Experiment gives TiO2 (brookite, Pbca) a mean surface energy of 1 J/m² (calorimetry). When a (010) slab of brookite (titania) (4.6-Å-thick slab) is calculated with DFT (PBEsol), the γ_surf is 0.81 J m-2.
When HfTiSi4 [Amm2] is calculated with PET-OMAD-S (machine-learned potential), the volume is 14.9 Å3/atom.
When a Cu_Ni center (site 1 of 2) in orthorhombic CoNi3Si8 [Pmmm, #47] (on 1 of 6 sublattice sites) is calculated with DFT (PBE), the substitution energy is 1.90 eV.
Experiment gives bulk Fe2B (I4/mcm) a band gap of 0 eV (a metal, no gap). We ran DFT (PBE) on the (101) surface of Fe2B [I4/mcm] (4.8 Å film) and found that its calculated Eg is 0.00 eV.